Computed values

crystal & space group & method & result \\
\hline
K4Ru2OBr10 & I4/mmm & r²SCAN+rVV10 & electric field gradient (EFG) Vzz at ruthenium nuclei 7.69 ×10²¹ V/m²; ruthenium electric field gradient (EFG) asymmetry parameter 0.00; Ru quadrupolar coupling constant CQ (absolute value) 85.5 MHz; highest zero-field quadrupole resonance frequency of the Ru nuclei 25.6 MHz; electric field gradient (EFG) Vzz at oxygen nuclei -1.54 ×10²¹ V/m²; oxygen electric field gradient (EFG) asymmetry parameter 0.00 \\
Mg₂Mn₃TiS₈ & No. 12 & DFT-r2SCAN & electric field gradient (EFG) Vzz at magnesium nuclei 0.45 ×10²¹ V/m²; magnesium electric field gradient (EFG) asymmetry parameter 0.44; Mg quadrupolar coupling constant CQ (absolute value) 2.19 MHz; highest zero-field quadrupole resonance frequency of the Mg nuclei 0.634 MHz; electric field gradient (EFG) Vzz at titanium nuclei -2.28 ×10²¹ V/m²; titanium electric field gradient (EFG) asymmetry parameter 0.12 \\